When an In atom (with a share of the trapped electrons; neighbours O at 2.05, 2.06 and 2.43 Å; nearest metal In at 2.91 Å; 2.26 Å from the defect) at an O vacancy (charge 0; the missing O was bonded to 3 In; nearest metals In at 2.3 Å, In at 2.3 Å, In at 2.4 Å, In at 2.8 Å and In at 3.2 Å) in amorphous indium-zinc oxide (5:1 In:Zn) is calculated with r2SCAN (remark: such values missed their lab check, which had only other elements; a learned potential made the glass), the nuclear quadrupole interaction constant C_Q(¹¹⁵In) is 452 MHz and the quadrupolar asymmetry parameter ηQ is 0.18.
We ran harmonic transition-state theory on RPBE//rev-vdW-DF2 on the reaction Mo(CH2CHCH2)Cp(CO)2* → Mo(CH2CHCH2)Cp(CO)* + CO* on Mo(321) precovered with 10.8 O per nm² (cell cross-section 1.67 nm^2) (remark: the barrier may be far too high, as the path may not begin at the reactant's lowest pose; the saddle has no imaginary mode on a rigid slab; may be too fast, as any rise to the separated fragments isn't counted) and found that its log10 of the unblocked reaction probability per gas-surface encounter at 300 °C (no blocking by the layer) is -38.7.
We ran r2SCAN on a free-standing 0.62 nm diameter [111] nanowire of ZrN [Fm-3m] (20 atoms per repeat, as Zr10N10) (remark: magnetic here, unlike the bulk, perhaps spuriously; another spin state competes) and found that its lowest signed atom-resolved magnetic moment (positive along the largest moment) is 0.00 μ_B and its signed sum of atomic magnetic moments in the 20-atom cell is 2.09 μ_B.
We ran ωB97M-V/SMD//B3LYP-D4 with no outer waters on the aqueous conversion of [Sr(C4H4O6)(OH)(H2O)5]⁻ (distorted pentagonal bipyramidal, singlet, ligand bound by 1 carboxyl O, protonated at alcohol O ×2) to [Sr(C4H4O6)(OH)(H2O)4]⁻ (capped octahedral, singlet, ligand bound by 2 carboxyl O, protonated at alcohol O ×2) (balanced by liquid water; ligand, in any protonation state: L-tartrate) (remark: not checked against measurements) and found that its ΔG° at 25 °C is 3.7 kJ mol⁻¹.
We ran r2SCAN+rVV10 on one Cd atom on free-standing monolayer 1H-WSe2 with two neighbouring Se vacancies in the upper face (at the transition state for passing through) and found that its energy penalty for distorting the sheet is 5.78 eV.
We ran DD-PBE0 on HSE06 geometries on a complex of Ge substituting for Zr and interstitial F (Ge_{Zr}–F_{i}) in monoclinic ZrO2 [P21/c] (charge 0, spin 1/2, about C1 symmetry, nucleus: Ge with 4 O at 1.80 to 1.83 Å, part of the defect, 3.57 Å from the atom with the most spin) (remark: a lower, rearranged state exists; the isotropic part lacks core polarization) and found that its isotropic hyperfine coupling A_iso of the ⁷³Ge nucleus is 0.13 MHz and its anisotropic ⁷³Ge hyperfine coupling constant b (A∥ = a + 2b) is -0.04 MHz.
When C on Si's site with added H near the interface of nitrided SiO2 on 4H-SiC(11-20) (2.3 Å deep in the 4H-SiC, measured from interface 1) is calculated with r2SCAN (remark: one site in one model; shallow levels aren't counted; the passivant doesn't stay bonded at the defect), the favoured charge state with the Fermi energy at the 4H-SiC VBM is 1 e and the stable charge state at the CBM of 4H-SiC is -1 e.
When a shorted Hf0.5Zr0.5O2-based FeCAP (Pca21 phase, (111) orientation) with Pt(111) electrodes (6 cation planes thick, ordered alloy, fcc Pt strained to fit the film, abrupt single-domain model, polarization counted from cubic fluorite, with 1/2 O added for each outermost cation at its top interface, polarized toward the top interface) is calculated with TASK on r2SCAN+rVV10 geometries (remark: the same calculation in HSE06 missed its lab check; an electrode reconstructed; the film became distorted at an interface), the electron injection barrier at the electrode from which the polarization points away is 3.17 eV, the conduction-band offset from the electrode Fermi level (P toward the interface) is 4.20 eV, the hole injection barrier at the electrode from which the polarization points away is 2.21 eV and the hole SBH at the interface on the head side of the polarization vector is 1.17 eV.
When rutile GeO2 (P42/mnm) with Mo on 4.17% of the Ge sites (1.5×10²¹ cm⁻³) (periodic array of neutral dopants, at the undoped r2SCAN lattice, no spin-orbit coupling) is calculated with HSE06 on r2SCAN geometries (remark: not checked against measurements), the first moment of the majority-spin Mo d-derived conduction-band level, measured from the VBM is 4.13 eV, the bottom of the Mo d level in the majority-spin channel of the conduction band, relative to the valence band maximum is 4.11 eV, the upper band edge of the majority-channel Mo d states in the conduction band relative to the VBM is 4.16 eV, the occupation of the majority-spin Mo d level in the conduction band is 0.0 % and the Mo weight of the majority-spin Mo d level in the conduction band is 79 %.
When a complex of Ca substituting for Ga and Si substituting for Ga (Ca_{Ga}–Si_{Ga}) in hexagonal GaN (most favourable atomic arrangement for each defect charge) is calculated with DD-r2SCAN (remark: not checked against measurements), the trace of the relaxation volume tensor for q = +1, EF at the VBM is 5.9 Å3, the relaxation volume (charge state +1, electron reservoir at the CBM) is 11.9 Å3, the change in formation energy per unit tensile biaxial strain in the (001) plane for charge state +1 with the Fermi level at the valence band maximum is -195 meV/%, the strain sensitivity of the defect formation energy under [100] uniaxial tensile stress, signed minimum over orientations (q = +1, Fermi level at VBM) is -95 meV/% and the upper limit over orientations of the formation energy vs. tensile strain slope, uniaxial stress along [100], charge +1, Fermi energy at the valence band edge is -49 meV/%.
When PF3 adsorbed on Al-terminated NiAl(100) is calculated with detailed balance with unit sticking on rev-vdW-DF2 (remark: this method missed its lab check on binding energies), the log₁₀ of the desorption rate coefficient in s⁻¹ at 200 °C is -8.1, the log₁₀ of the desorption rate coefficient in s⁻¹ at 300 °C is -3.9 and the log₁₀ of the desorption rate coefficient in s⁻¹ at 400 °C is -1.0.
We ran r2SCAN + T-matrix and Boltzmann transport on Zn substituting for In (Zn_{In}) in bixbyite In2O3 [Ia-3] (site In (C2), neutral defect, 1 unpaired electron, N_def = 1×10²⁰/cm³) (remark: this method missed its lab check; leaves out scattering by the defect's spin or reorientation; the change in the bonds probably reaches beyond the atoms calculated; sensitive to a small gap between the defect's levels) and found that its lattice thermal conductivity κL at 200 K is 20.5 W/mK, its lattice thermal conductivity κL at 400 K is 9.15 W/mK and its lattice thermal conductivity κL at 600 K is 6.14 W/mK.
When the band of the O-H stretch of weakly hydrogen-bonded OH bonded to two Hf (the lower in wavenumber of 2 such; one mode per cell) at the reacting site after the step O-H* + (O)2HfCl2* → (O)3HfCl* + HCl (earlier: HfCl4 binds at O-H and loses Cl as HCl, then the grafted group loses Cl as HCl to another O-H; one surface proton had also moved) on hydroxylated m-HfO2(001) surface at a bridging OH coverage of 7.6 nm⁻² (supercell cross-section 1.1 nm²) is calculated with r2SCAN+rVV10 (remark: such values missed their lab check in r2SCAN+rVV10; the product may have lower forms; rough for a hydrogen-bonded group), the anharmonic frequency (Morse estimate) is 3452 1/cm.
When an ordered monolayer of the carboxylic acid C12H24O3 (R-COOH → RCOO* + ½ H2, R = 11-hydroxyundecyl) on bare Au(111) (3.92 molecules per nm², 2 per cell) is calculated with optB88-vdW on rev-vdW-DF2 geometries (remark: this kind of calculation missed its lab check; such changes were mostly too negative; noisy by about 0.05 eV; without the herringbone reconstruction), the work function shift ΔΦ on coating is -0.29 eV.
When B on Mg's site next to Na on Mg's site in MgO [Fm-3m] (in its lowest form at each charge) is calculated with r2SCAN (remark: the supercell may bias an open shell's anisotropy; not checked against measurements), the lowest of the three principal elastic dipole components, charge -1, Fermi level pinned to the VBM (positive = lattice dilation) is 2.7 eV, the elastic dipole P_mid (intermediate eigenvalue, positive for outward expansion of the crystal), charge -1, EF = VBM is 4.8 eV and the largest eigenvalue of the defect force-dipole tensor at charge -1, with the Fermi level at the valence band edge (positive when the defect expands the lattice) is 13.4 eV.
When Li on Zn's site next to Zn on Ga's site in InGaZnO4 [P2/m] (Ga and Zn ordered in rows, charge -1, spin 1/2, about C1 symmetry, nucleus: Ga with 4 O at 1.83 to 1.88 Å, 2.65 Å from the atom with the most spin) is calculated with HSE06, the ⁶⁹Ga nuclear quadrupole coupling eQV_zz/h is 13.0 MHz, the electric field gradient asymmetry parameter is 0.75, the atomic spin population (Voronoi partitioning) is -0.003 electrons, the site-projected net spin of s character (PAW sphere) is -0.002 electrons, the integrated p spin density inside the atomic PAW sphere is -0.004 electrons and the d-orbital spin population in the atom's PAW sphere is 0.001 electrons.
When Ti substituting for Hf (Ti_{Hf}) in zircon-type HfSiO4 (charge -2, spin 1, about Cs symmetry, nucleus: Si with 4 O at 1.60 to 1.64 Å, 3.66 Å from the atom with the most spin, mean of 2 alike) is calculated with DD-PBE0 on HSE06 geometries, the atomic spin population (Voronoi partitioning) is 0.003 electrons.
We ran HSE06 on r2SCAN geometries on an O atom (bonded to 2 Ga and 1 Zn at 1.80 to 2.13 Å) in amorphous gallium-zinc oxide (2:1 Ga:Zn) (pristine, quenched model 7) (remark: such values missed their lab check; a learned potential made the glass) and found that its ¹⁷O C_Q is 5.36 MHz.
When Au substituting for Si (Au_{Si}) in zinc blende SiGe (atomically ordered alloy, net magnetization 2 μB/cell (q = +1), 1 μB/cell (q = 0)) is calculated with r2SCAN (remark: the spin is unsure), the generalized coordinate change ΔQ, charge states +1/0 is 1.77 amu^½ Å and the max. atomic displacement, +1/0 is 0.07 Å.
When the band of the Rh-Si stretch of Si bonded to three C and Rh (mixed with the skeletal bend at Si bonded to three C and Rh; one mode per cell) at the reacting site after the step SiMe3(NMe2) → SiMe3* + NMe2* on bare (111)-oriented Rh (supercell cross-section 1.0 nm²) is calculated with r2SCAN+rVV10 (remark: the product may have lower forms), the average length of the stretching bonds is 2.366 Å, the Cartesian harmonic force constant k coupling the two atoms along their bond is 5.8 eV/Å² and the contribution of the assigned motion to the band is 49 %.
When a complex of Zr substituting for Al and Zr substituting for Al (Zr_{Al}–Zr_{Al}) in sapphire (Al2O3) (charge -1, spin 1/2, about Ci symmetry, nucleus: Zr with 6 O at 2.07 to 2.23 Å, part of the defect and with the most spin, mean of 2 alike) is calculated with r2SCAN on HSE06 geometries (remark: hardly checked against measurements for such a metal; much of the isotropic part may be the PAW potential's error; the isotropic part is numerically unsure by about 3 MHz; the orbital term is left out, and may be large; the isotropic part lacks core polarization; in a test radical the isotropic part was over 25% off the all-electron value), the ⁹¹Zr Fermi contact term A_iso is 8.18 MHz.
We ran transition-state theory on RPBE with r2SCAN+rVV10's prefactor on a single Al adatom at a B step (with a triangular microfacet), with Ge in every second site of its edge, of Al(111) (remark: the same calculation in r2SCAN+rVV10 missed its lab check on barriers; the adatom is metastable, as it's lower once it enters or rearranges the surface; the added element's arrangement is assumed) and found that its ledge-diffusion hop rate per path along the step bottom at 25 °C is 2.1e+08 s⁻¹, its ledge-diffusion hop rate per path along the step bottom at 100 °C is 1.4e+09 s⁻¹, its ledge-diffusion hop rate per path along the step bottom at 250 °C is 1.3e+10 s⁻¹ and its ledge-diffusion hop rate per path along the step bottom at 400 °C is 4.4e+10 s⁻¹.
When diffusion of the Ni vacancy along the coincidence interface of NiAl(110) with N-terminated wurtzite AlN(000-1) (surface cell ratio 8:11, misorientation 12.4°, ε1 = 3.7% and ε2 = -2.7% in AlN) is calculated with r2SCAN (remark: this method missed its lab check; an idealized interface), the E_seg relative to the same defect in bulk NiAl (negative = bound) is -1.24 eV.
When a shorted capacitor of polar (Pca21) Hf0.5Zr0.5O2 (001) between Mo(110) electrodes (8 cation planes thick, ordered alloy, bcc Mo strained to fit the film, abrupt single-domain model, polarization counted from cubic fluorite, with 1/2 F added for each outermost cation at its top interface, at the bottom electrode) is calculated with TASK on r2SCAN+rVV10 geometries (remark: the same calculation in r2SCAN+rVV10 missed its lab check; includes any change in the interface's bonding), the ΔΦB for electrons (P away from electrode − P toward electrode) is 0.02 eV.